According to DFT (LDA), BiGaIr₂Nb₂ (I-42d, tetragonal) has a theoretical smallest direct gap of 0.368 eV.